Formula  Space group  System  Theory  Remark  on-site magnetic moment of the Os point defect, component along the net moment of the supercell [Bohr magnetons]
OsAl  Pm-3m  Os_Al  RPBE  it's magnetic in only some functionals  0.93
OsSi  Pm-3m  Os_Si  RPBE  -  0.84